First-principles data

formula & space group & functional & result \\
\hline
triclinic C$_{18}$H$_{20}$Br$_2$N$_4$O$_6$ & No. 2 & r²SCAN+rVV10 & convex hull distance ΔE$_{hull}$ 223 meV/atom; energy of cohesion 4.82 eV/atom; mass density 1.84 g/cm^3 \\
cubic Cs$_2$AgCeCl$_6$ & No. 225 & r²SCAN+U & calculated E$_g$ (direct) 2.09 eV \\